| Compound | Space group | Case | Theory | Remark | Energy relative to the fcc structure [meV/atom] |
|---|---|---|---|---|---|
| body-centered cubic Pt | - | - | PBEsol | doubtful: it includes the strain energy of another functional's geometry | 111.8 |
| bcc Ni | - | - | PW91 | doubtful: it includes the strain energy of another functional's geometry | 98.77 |
| 4H-Ag | No. 194 | relaxed from P63/mmc | LDA | doubtful: it includes the strain energy of another functional's geometry | 3.36 |
| Al | Im-3m | - | MEAM (force field) | - | 118.3 |
| hcp Ir | - | - | GFN1-xTB (tight binding) | - | 63.26 |